HfOSe in P2₁3, #198 by rev-vdW-DF2 → enthalpy of formation -2.5 eV/atom
Mo₄Si₂P₇ in R3m, #160 by optB88-vdW → enthalpy of formation -0.4 eV/atom
Sc₃SiB₅ in Amm2, #38 by r2SCAN+rVV10 → enthalpy of formation -0.8 eV/atom
ZrNb₅C₅ in C2/m, #12 by DFT-r2SCAN → r2SCAN superconducting gap anisotropy on the Fermi surface 75 %, ξ_clean (r²SCAN) 245 nm, London magnetic penetration depth of the defect-free crystal from r2SCAN 68 nm, λ⟨ω²⟩ (r2SCAN) 833 meV², logarithmic average phonon frequency ω_log in r2SCAN 29.7 meV